DFT results

rev-vdW-DF2 predicts that Al(N(CH3)2)F2 adspecies on the (110) surface of Al/Co-terminated CoAl has a max. Al-F bond length (adsorbate) of 1.82 angstrom.